According to r2SCAN meta-GGA, orthorhombic PdGeS [No. 29] has a m$_e$*[001] of 0.15 m_0, a m$_e$* along a of 0.17 m_0 and an electron effective mass along b of 0.24 m_0. At the r²SCAN+rVV10 level, rhombohedral K$_4$NaCl$_5$ [No. 166] shows a m$_e$* in the ab plane of 0.44 m_0 and a m$_e$*[001] of 0.45 m_0. According to r2SCAN meta-GGA, Cu2MnSiSe4 [Pmn21] has a m$_e$*[001] of 0.55 m_0, a m$_e$* along a of 0.56 m_0 and an electron effective mass along b of 1.5 m_0. According to r²SCAN+U, tetragonal MgMn$_2$F$_6$ [No. 136] has a m$_e$* in the ab plane of 0.56 m_0 and a m$_e$*[001] of 0.54 m_0. At the r²SCAN+U level, tetragonal MgMnInO$_4$ [No. 91] shows a m$_e$* in the ab plane of 2.6 m_0 and a m$_e$*[001] of 19 m_0. According to r²SCAN+rVV10, triclinic AgVP$_2$Se$_6$ [No. 1] has an electron mass in a direction 35° away from the perpendicular to the b–c plane of 5.8 m_0, an effective electron mass at 21° to the ab-plane normal of 9.8 m_0 and a m$_e$* at 29° from b of 13 m_0. According to r2SCAN meta-GGA, rhombohedral InAl(BO$_3$)$_2$ [No. 148] has a m$_e$* in the ab plane of 0.57 m_0 and a m$_e$*[001] of 0.89 m_0. According to r²SCAN+rVV10, monoclinic C$_2$H$_8$Co$_3$O$_{10}$S$_2$ [No. 14] has an electron effective mass along b of 13 m_0. According to r2SCAN meta-GGA, triclinic CuV$_2$O$_6$ [No. 2] has a m$_e$* at 43° from b of 3.1 m_0, an effective mass of electrons (47° from the normal to the a–c plane) of 6.0 m_0 and an effective electron mass at 43° to the a direction of 28 m_0. According to r²SCAN+rVV10, orthorhombic SiCl$_2$ [No. 62] has an electron effective mass along b of 0.16 m_0, a m$_e$* along a of 3.2 m_0 and a m$_e$*[001] of 3.5 m_0. According to r2SCAN meta-GGA, monoclinic Gd$_2$ZnO$_4$ [No. 12] has an electron effective mass along b of 0.53 m_0, a conduction-band effective mass at 6° from the c axis of 0.54 m_0 and an electron mass in a direction 6° away from the perpendicular to the b–c plane of 0.62 m_0. According to r²SCAN+rVV10, tetragonal Tl$_2$AgAsCl$_6$ [No. 87] has a m$_e$* in the ab plane of 0.54 m_0 and a m$_e$*[001] of 0.44 m_0.